Ga$_6$SnO$_{10}$F$_2$ (Cm, monoclinic) by rev-vdW-DF2 -> calculated band gap 2.03 eV